Simulation summary

In3GaAl2N6 (P3m1), Si substituting for N (next to 3 Al and 1 In), 1 in 18 | HSEsol | calculated widest gap in the density of states around EF: 0.517 eV | calculated energy gap between occupied and unoccupied states: 0.000 eV | net spin magnetic moment per cell: 1 Bohr magnetons | maximum local spin moment: 0.211 Bohr magnetons
monoclinic ZrO2 (P21/c), (010) surface, 7.9 Å film | HSE06@PBE | electron affinity (EA): 1.4 eV [lab value: ZrO2 (phase not stated): electron affinity = 2.4 eV]
CdZn5STe5 (P3m1), substitutional indium on the cadmium site (In(Cd)), 1/4 substitution | DFT-r2SCAN | energy of substitution: 0.9 eV
CSi3 (P-4m2), substitutional aluminum on the silicon site (Al(Si)) (next to 2 C), 1/24 substitution | DFT-PBEsol | electronic DOS in a window of about ±0.4 eV centered on the Fermi energy: 0.163 states/eV per atom
Pt3TeSe5 (P3m1) | r2SCAN+rVV10 | electronic DOS in a window of about ±0.4 eV centered on the Fermi energy: 0.257 states/eV per atom
body-centered cubic K(001) surface, 10.4 Å thick | WC (remark: doubtful: the k-mesh, or the interpolation on it, may be too coarse) | electronic DOS in a window of about ±0.2 eV centered on the Fermi energy: 1.075 states/eV per atom
In5GaPSb4As (Cm) | DFT-HSE06 (remark: doubtful: it includes the strain energy of another functional's geometry) | formation energy referenced to the Cm phases of In5GaPSb5 and In5GaPAs5: 5.976 meV atom⁻¹
herzenbergite (SnS), freestanding sheet, thickness 1 layer | vdW-DF-cx | cleaving energy: 0.6 J m-2
NbMoSe2Te2 (P-6m2), substitutional tantalum on the molybdenum site (Ta(Mo)), 1/4 substitution | rev-vdW-DF2 | energy of substitution: 0.0 eV
ordered Sb2Se1.5S1.5 (P2/m), freestanding sheet, 2 monolayers | DFT-HSE06 | ionization potential: 5.6 eV
RuPtGeSi(001) surface (P21), 9.9 Å thick | PET-OMAD-S (machine-learned potential) | surface energy per unit area: 1.8 J m-2
Au4Ag, (001) film, about 7 Å thick ({110} on the underlying cubic axes), with Pt for the outermost Au | DFT-PBE | electronic DOS in a window of about ±0.2 eV centered on the Fermi energy: 0.673 states/eV per atom
ordered NiGe0.25Si0.75 (Pm) | DFT-PBE | unit-cell edge length a: 5.206 Å | unit-cell parameter b: 3.412 Å | unit-cell parameter c: 5.673 Å
W3S4Se2 (Cm), sheet, 3 layers | DFT (LDA) (remark: doubtful) | electron affinity (EA): 3.7 eV
SnGe2SeTe2 (Cm), substitutional bismuth on the tellurium site (Bi(Te)) (site 1 of 2), 1/8 substitution | DFT-PBEsol (remark: doubtful: it relaxed to a cell whose proportions differ from the given one's by over 8%) | calculated energy gap between occupied and unoccupied states: 0.000 eV
L21 TaRu2Al(110) surface, 8.7 Å thick | PET-OMat-S (machine-learned potential) | surface energy per unit area: 2.6 J m-2